Simulation summary

Task: estimate the HSE06 result for SnLiRbBrCl5 [P1].
Answer: energy of mixing from RbLiSnCl6 and RbLiSnBr6 in the P312 structure -0.011 meV/atom

Task: estimate the SCAN result for SnLiRbBr5Cl [P1] (remark: doubtful: it includes the strain energy of another functional's geometry).
Answer: energy of mixing from RbLiSnCl6 and RbLiSnBr6 in the P312 structure -0.310 meV/atom